Calculated properties

| Compound | Space group | Case | Functional | Remark | Result |
|---|---|---|---|---|---|
| Ba1 C2 Ca1 O6 | C2/c | - | r2SCAN shifted to the HSE06 gap | - | onset of direct absorption at 1 per μm 7.34 eV; computed onset above band gap 0.59 eV; onset of direct absorption at 10 per μm 8.16 eV; direct absorption at 589 nm 0.00 per μm; efficiency of an ideal solar cell 0.5 μm thick by direct absorption 0.0 % |
| cubic antiperovskite Mn3InN | - | - | r2SCAN meta-GGA | - | permittivity at 633 nm (ε1) 2.0; permittivity at 633 nm (ε2) 14 |
| ZnNiPdO4 | Imma | - | r2SCAN+U shifted to the HSE06 gap | - | refractive index at 589 nm (along a) 2.74; refractive index at 589 nm (along b) 2.94; refractive index at 589 nm (along c) 2.92 |
| As2 Ca1 Sn2 Sr1 | P4mm | - | r2SCAN+rVV10 | - | plasma frequency 4.17 eV; rms Fermi velocity 8.35 ×10⁵ m/s; resistivity times mean free path 26.4 ×10⁻¹⁶ Ω m²; lowest plasma frequency 1.97 eV; highest plasma frequency 4.92 eV; resistivity times mean free path along best axis 20.1 ×10⁻¹⁶ Ω m² |
| Pt1 Ru2 Y3 | P4/mmm | ruthenium-99 Mössbauer spectra | r2SCAN meta-GGA | - | isomer shift against Ru metal (Ru) -0.20 mm/s; quadrupole coupling (Ru) 0.07 mm/s; field gradient Vzz (Ru) 0.95 ×10²¹ V/m²; field gradient's asymmetry (Ru) 0.00 |
| Cs6CmS4 | P6_3mc | - | r2SCAN+rVV10 | - | volume 40.8 Å³/atom |
| K2 O21 Pb4 Si8 | P-1 | - | r2SCAN meta-GGA | - | computed least direct gap 3.95 eV; computed band gap with spin-orbit coupling 3.68 eV |
| Cu5 Ga2 Sc1 | P4/mmm | - | r2SCAN meta-GGA | - | states at the Fermi level per eV per atom of its element (Sc 3d) 0.64; states at the Fermi level per eV per atom of its element (Cu 3d) 0.090; states at the Fermi level per eV per atom of its element (Ga 4s) 0.036; states at the Fermi level per eV per atom of its element (Ga 4p) 0.34 |
| Co1 Ge13 P1 Si17 | Pm | - | r2SCAN meta-GGA | - | nearest neighbours (Co–P) 2.15 Å; nearest neighbours (Co–Si) 2.19 Å; nearest neighbours (Si–P) 2.29 Å; nearest neighbours (Si–Si) 2.34 Å; nearest neighbours (Ge–P) 2.38 Å; nearest neighbours (Ge–Si) 2.38 Å |
| La2PBr2 | P-3m1 | - | r2SCAN+rVV10 | - | permittivity at 633 nm (ε1) 3.0; permittivity at 633 nm (ε2) 3.7 |
| Er1 Na2 Se4 Y1 | P2/m | - | r2SCAN+rVV10 | 4f levels left out | energy above hull 0.0 meV/atom; density 5.16 g/cm³ |
| LiMgRhH6 | P-43m | - | r2SCAN meta-GGA | - | energy above hull 0.0 meV/atom; cohesive energy 2.93 eV/atom; density 3.22 g/cm³ |